First-principles data

[PET-OMAD-S (machine-learned potential)] ordered W0.5Mo0.5Pt (No. 123): heat of formation = -0.26 eV atom⁻¹
[DFT-r2SCAN] YAu4Sn (P6/mmm): density of electronic states g(E) within roughly 0.2 eV on either side of the Fermi level = 0.406 states/eV per atom
[MACE-MPA-0 (machine-learned potential)] MnGa (No. 198), under 10 GPa: volume per atom = 13.3 Å³/atom
[MS-B86bl] CuB2O4 (No. 15) (remark: not the ground state): computed energy band gap = 0.67 eV [observed: CuB2O4 (I-42d): optical gap 3.8 eV (onset of charge-transfer absorption; weaker crystal-field absorption at 1.35-2.5 eV)]
[DFT-r2SCAN] NaCuSe (No. 63), under 8 GPa (remark: without LO-TO splitting): highest optical phonon frequency at Γ = 331 1/cm
[WC] Rh2AlB2 (No. 139): density of electronic states g(E) within roughly 0.2 eV on either side of the Fermi level = 0.361 states/eV per atom
[WC] YInS2 (No. 166): volume per atom = 24.6 Å³/atom
[DFT-PBEsol] LiScCu4 (No. 216): volume per atom = 13.6 Å³/atom
[DFT-PBEsol] BaMgPtO3 (C2/m) (remark: doubtful): electron effective mass = 0.44 mₑ
[rigid-ion Morse (force field)] BaSr2NiO4 (C2/c): transverse sound velocity v_t of the polycrystalline aggregate = 2.356 km/s, elastic Debye temperature θ_D = 304.9 K
[DFT-HSE06] HgGe2Sn2Te5 (No. 44): density of electronic states g(E) within roughly 0.2 eV on either side of the Fermi level = 0.222 states/eV per atom
[RPA@r2SCAN] MgIrCu2 (No. 123): heat of formation = -0.11 eV atom⁻¹
[DFT (LDA)] BNbO4 (No. 216) (remark: without LO-TO splitting): highest optical phonon frequency at Γ = 1139 1/cm
[DFT-r2SCAN] BeZnS2 (No. 31): heat of formation = -1.10 eV atom⁻¹
[DFT-PBEsol] K2SnSe3 (No. 2), biaxially strained by -1.5% in the (001) plane: volume per atom = 32.2 Å³/atom
[DFT-r2SCAN] K2YBiS4 (P2/m): electron effective mass = 0.43 mₑ
[DFT-r2SCAN] Mg2Cd3ZnO6 (No. 5): highest Γ-point phonon frequency of the simulation cell = 639.5 1/cm, ΔH_mix relative to Mg5ZnO6 (P-4m2) and Cd5ZnO6 (P-4m2) = 4.350 meV/atom
[AM05] KAgZnS2 (No. 13): electron effective mass = 0.36 mₑ
[DFT-PBEsol] CoPt3Al4 (R3), at 1.5 GPa: density of electronic states g(E) within roughly 0.2 eV on either side of the Fermi level = 0.600 states/eV per atom
[DFT-HSE06] MgLuNO (Pmma): lowest q = 0 optical phonon frequency ν_opt (minus sign if imaginary) = 34.94 1/cm
[DFT-r2SCAN] TlInCl2F4 (No. 12): crystal density = 5.350 g cm⁻³, mean NN distance = 2.195 Å, unit-cell parameter a = 10.07 Å, length of lattice vector b = 6.470 Å, c = 5.145 Å, lattice angle β of the conventional cell = 120.4 °
[DFT-r2SCAN] TaNiSi4 (No. 166): bulk modulus B = 163 GPa
[r2SCAN50] Mg3NBi (No. 221), under 10 GPa: computed energy band gap = 3.91 eV
[WC] L12 VPd3, +2.4% (111) biaxial strain, out-of-plane dimension fixed (remark: not the ground state): density of electronic states g(E) within roughly 0.2 eV on either side of the Fermi level = 1.272 states/eV per atom, Fermi velocity averaged over the Fermi surface = 2.105 10⁵ m/s, DOS spin polarization near E_F = 86.55 %, highest spin magnetic moment among all atomic sites = 1.415 μB